First-principles data

Al₇As₄Sb₃ (R3) by DFT-r2SCAN → elastic constant C13 32.69 GPa, elastic constant C33 133.0 GPa, elastic constant C44 34.58 GPa, Poisson's ratio (Hill average) 0.253, Vickers hardness (empirical estimate) 5.875 GPa, longitudinal speed of sound in a polycrystal 5.447 km/s
NaIn₃Sb₂Te₂ (P4̄m2) by PET-MAD-S 1.6 (machine-learned potential) → energy of formation -0.49 eV per atom
InGa₂ (I4/mmm) by OFR2 → volume 20.4 Å³ per atom
CaAu₂GeS₂Se₂ (P2₁2₁2) by DFT-HSE06 → volume 25.8 Å³ per atom